Q: What does r2SCAN+rVV10 give for PdSrCl6 [#166]?
A: The ΔE_f is -1.43 eV per atom.

Q: What does r²SCAN give for LaPd2H2 [P6/mmm]?
A: The ΔE_f is -0.60 eV per atom.

Task: estimate the PBEsol result for Nb4BaO5F [#123].
Answer: ΔE_f -2.51 eV per atom

Q: What does r²SCAN give for TaCoGe [F-43m]?
A: The ΔE_f is -0.47 eV per atom.

Q: What does HSE06 give for TlCuSi2As4 [#82]?
A: The ΔE_f is -0.08 eV per atom.

Task: estimate the r2SCAN+rVV10 result for HfIn2Cl6 [#225].
Answer: ΔE_f -1.71 eV per atom

Q: What does r2SCAN+rVV10 give for MnP-type VAs (no spin)?
A: The ΔE_f is -0.60 eV per atom.

Task: estimate the r²SCAN result for Au5Ca [#216].
Answer: ΔE_f -0.44 eV per atom

Task: estimate the r²SCAN result for ZnLi2F4 [#12].
Answer: ΔE_f -2.90 eV per atom

Q: What does r²SCAN give for AlInTeO6 [#149]?
A: The ΔE_f is -1.97 eV per atom.

Task: estimate the r²SCAN result for Li5Sc3 [P4/mmm].
Answer: ΔE_f 0.06 eV per atom

Task: estimate the r²SCAN result for Na3H2 [Pm-3m].
Answer: ΔE_f 0.20 eV per atom

Q: What does r2SCAN+rVV10 give for HfSiSe [#129]?
A: The ΔE_f is -1.13 eV per atom.

Task: estimate the r2SCAN+rVV10 result for AlLi3F6 [#166].
Answer: ΔE_f -3.44 eV per atom
Measurements on AlLi3F6 (rhomb) find a formation enthalpy of -3376.5 kJ/mol (298 K).

Task: estimate the r2SCAN+rVV10 result for PdCs2I3Cl3 [#160].
Answer: ΔE_f -1.21 eV per atom

Task: estimate the r²SCAN result for AlTh [#63].
Answer: ΔE_f -0.36 eV per atom

Task: estimate the r2SCAN+rVV10 result for LuAgSe2 [P-3m1].
Answer: ΔE_f -1.35 eV per atom

Q: What does r2SCAN+rVV10 give for RbMn2PSe [I4mm]?
A: The ΔE_f is -0.92 eV per atom.

Q: What does r2SCAN+rVV10 give for Hg5H2ClF2 [#12]?
A: The ΔE_f is -0.71 eV per atom.

Task: estimate the r2SCAN+rVV10 result for InCsSiS4 [#5].
Answer: ΔE_f -1.03 eV per atom

Q: What does r²SCAN give for MgBaK3Si [#59]?
A: The ΔE_f is -0.18 eV per atom.

Task: estimate the PBEsol result for HgI2O6 [#143].
Answer: ΔE_f -0.36 eV per atom

Task: estimate the r²SCAN result for Al2Pt2NiCa [#65].
Answer: ΔE_f -0.94 eV per atom

Q: What does r²SCAN give for TaBiS2 [#194]?
A: The ΔE_f is -0.90 eV per atom.

Task: estimate the rev-vdW-DF2 result for CuInTe2 [I-42d].
Answer: ΔE_f -0.22 eV per atom
As measured, CuInTe2 (I-42d) has a formation enthalpy of -107.1 kJ/mol.

Q: What does r2SCAN+rVV10 give for SnSrNa2S4 [#42]?
A: The ΔE_f is -1.36 eV per atom.

Task: estimate the PBEsol result for Al4Ca4Si4H3 [#156].
Answer: ΔE_f -0.41 eV per atom

Task: estimate the vdW-DF3-opt2 result for Ta2B3Se [#164].
Answer: ΔE_f -0.72 eV per atom

Task: estimate the LDA result for MgBeI4 [I-4].
Answer: ΔE_f -0.75 eV per atom

Task: estimate the r²SCAN result for PdNaH2 [#166].
Answer: ΔE_f -0.14 eV per atom

Task: estimate the r2SCAN+rVV10 result for ZrSnO4 [P2/c].
Answer: ΔE_f -2.83 eV per atom

Q: What does r²SCAN give for Cu4K3Se4 [#12]?
A: The ΔE_f is -0.76 eV per atom.